Computed values

When orthorhombic InSbSe3 [Cmc21] is calculated with LDA, the E_f is -0.4 eV per atom.